DFT results

## YCuSnSe2S (Cmcm)
DFT-HSE06 results
optical dielectric constant: 10.0
index of refraction (n): 3.16
optical birefringence: 0.141
sub-bandgap reflectance: 0.270
electronic polarizability α_e: 24.3 Å³ per formula unit

## DyCuOSe (P4/nmm), p-type carriers
r2SCAN + SOC results
S (600 K, doping 1e+18 cm⁻³): 666 uV/K
S (600 K, doping 1e+19 cm⁻³): 468 uV/K
S (600 K, doping 1e+20 cm⁻³): 279 uV/K
S (600 K, doping 1e+21 cm⁻³): 120 uV/K